Computed values

We ran r2SCAN meta-GGA on P substituting for Si at the (111) twin boundary in MnP-type NiSi (one solute atom per 1.14 nm²) (remark: not checked against measurements) and found that its min E<sub>seg</sub> vs. substitutional solute in bulk NiSi (E<sub>seg</sub> < 0: segregation favored) is -0.41 eV.